Q: What does DFT-PBEsol give for monolayer GeSe in the SnS structure (at +4% strain along the armchair axis with the other axis held, in a form with no polar shift, on the polar form's lattice) (remark: not checked against measurements)?
A: The energy relative to the polar phase is 96.91 meV per 4-atom cell.